DFT results

Formula; Space group; Theory; Elastic shear modulus [GPa]; Modulus of elasticity [GPa]
RaPo; #225; r2SCAN+rVV10; 15; 39